Q: What does vdW-DF-cx give for CsCdIrCl6 (space group P312)?
A: The frequency of the lowest Γ-point optical mode (negative values denote imaginary frequencies) is 31.25 cm⁻¹.

Q: What does MN15-L give for CdHg2ZnO4 (space group Cmmm)?
A: The theoretical electronic band gap is 0.00 eV.

Task: estimate the BLYP result for Sr4AsBr5 (space group C2/m).
Answer: V/N 40.5 Å³ per atom

Q: What does MACE-MPA-0 (machine-learned potential) give for Y4AuCd (space group P4/mmm)?
A: The enthalpy of formation is -0.38 eV/atom.

Q: What does vdW-DF-C09 give for Mg3Hg2STe4 (space group R3m)?
A: The orientationally averaged effective hole mass (harmonic average) is 0.191 m₀.

Task: estimate the BEEF-vdW result for Fe2PtPdNi4 (space group P4/mmm).
Answer: net magnetic moment μ 1.17 μ_B/atom

Q: What does MS2 give for WSn3Se8 (space group P3m1) (remark: doubtful: the average over energy may be far from the value at the Fermi level itself, and can even change the other way)?
A: The N(E) within ~0.4 eV of EF is 0.204 states/eV per atom.

Q: What does r2SCAN+rVV10 give for C4Cl4S3 (space group P-1) (+0.75% biaxial strain in the (001) plane)?
A: The theoretical electronic band gap is 1.95 eV.